Relaxed structures from a DFT study of the gas-phase ligand exchange Ir(Me-amd)(CO)2 + Si2H6 → IrH(CO)2 + CH3NC(CH3)N(CH3)SiH2SiH3; Me-amd: N,N'-dimethylacetamidinate

They can include metastable forms and fragments. Learned potentials proposed many of the starting structures.

An intermediate (6 C, 15 H, 1 Ir, 2 N, 2 O and 2 Si atoms, singlet), relaxed in ωB97X-D3(BJ):
28
pbc="F F F"
Ir -0.631 0.3 -1.585
C -2.366 0.164 1.296
H -2.152 0.188 2.377
H -2.795 -0.823 1.06
H -3.136 0.925 1.082
N -1.189 0.389 0.498
C 0.021 0.715 0.902
C 0.453 1.071 2.294
H 0.73 2.136 2.338
H 1.334 0.478 2.579
H -0.343 0.889 3.027
N 0.846 0.7 -0.146
C 2.179 1.246 -0.172
H 2.183 2.343 -0.322
H 2.726 1.025 0.759
H 2.738 0.79 -1
C -2.063 -0.287 -2.636
O -2.935 -0.667 -3.269
C -0.764 2.24 -1.986
O -0.809 3.334 -2.289
Si 1.517 -2.351 0.297
H 2.778 -1.715 -0.177
H 1.805 -3.804 0.475
H 1.218 -1.815 1.654
Si -0.243 -2.034 -1.187
H -1.441 -2.697 -0.579
H 0.064 -2.842 -2.404
H 0.275 0.105 -2.886
